First-principles data

a-InGaZnO (In:Ga:Zn = 3:1:2), In atom (bonded to 6 O; 3.58 Å from the defect) at an O vacancy with one H 2.3 Å away (charge -1; as H on metal; the missing O was bonded to 3 In and 1 Ga; the metals nearest to the vacant site are Ga at 1.8 Å, In at 2.1 Å, In at 2.3 Å, In at 2.7 Å and Zn at 3.0 Å); r²SCAN (remark: not checked against measurements; a learned potential made the glass; the structure isn't a minimum in HSE06; it may ionize in a larger cell; metals trap two of the electrons, and in HSE06 such forms are almost never as stable as charge +1; without the cell's charged background, about 0.2 eV higher per unit of positive charge; with the core hole its sign may differ); initial-state In 1s binding energy relative to the average for indium in the defect-free film: 0.05 eV; In 1s binding energy shift in the initial-state approximation, relative to the same atom without the defect: -0.02 eV
the second transition state in the aqueous cleavage of the Si-O bond of SiF-O at a corner of the cube Si8O12, whose other corners bear H (a cluster model of SiO2) by water (helped by H3PO4), 3 further explicit waters, etchant at 1 mol/L, associative path; at this point: Si-O breaks and 2 H transfers; ωB97M-V/SMD//B3LYP-D4; Wiberg bond order between the central Si and the leaving O: 0.39; intrinsic atomic orbital partial charge on the central silicon atom: 1.93 e; q_IAO(leaving O): -0.90 e